Calculated properties

a-InGaZnO₄ obtained at a quenching rate of 270 K ps⁻¹, Zn atom (bonded to 4 O; 3.11 Å from the defect) at interstitial H (charge -1; as a hydroxyl; nearest metals Ga at 2.4 Å, In at 2.5 Å, Zn at 2.6 Å, In at 2.7 Å and Zn at 2.7 Å); r2SCAN (remark: such values missed their lab check; a learned potential made the glass; it may ionize in a larger cell; metals trap two of the electrons, and in HSE06 such forms are almost never as stable as charge +1; includes a lasting rearrangement of the glass); zinc-67 quadrupolar coupling C_Q: -16.3 MHz; ηQ: 0.48